H-decorated O vacancy near the interface of amorphous SiO2 on amorphous InGaZnO4, 1.3 Å deep in a-InGaZnO4, measured from interface 1 | TASK (remark: one site in one model; one charge is only metastable; the glass itself may hold the carrier; the passivant doesn't stay bonded at the defect; includes a wider rearrangement of the stack; the same calculation in HSE06 missed its lab check) | Fermi level above the amorphous InGaZnO4 VBM at which charge states +3 and +2 have equal formation energy: 2.62 eV